Computed values

When La2YPd2 (P4/mbm) is calculated with r2SCAN meta-GGA, the imaginary part of the interband dielectric function at 3 eV is 10 and the imaginary part of the interband dielectric function at 5 eV is 6.2.